First-principles data

formula, space group, theory, shear modulus [GPa], Young's modulus [GPa]
Ti2O2Te, P42/nmc, r2SCAN+U, 48, 127
ReRuOs, P21/m, r²SCAN, 238, 592
Li8InGa7Te16, P2, r2SCAN+rVV10, 14, 36
Nb2VB6, R-3m, r²SCAN, 223, 526
Mg5Hg3, P63/mcm, r²SCAN, 27, 67
Rb2Li2Mg3H4F6, I4/mmm, r2SCAN+rVV10, 44, 107
Tl3InSb2Te2Se4, C2/m, r²SCAN, 18, 46
NaPd3Pb5, P6/mmm, r²SCAN, 9, 26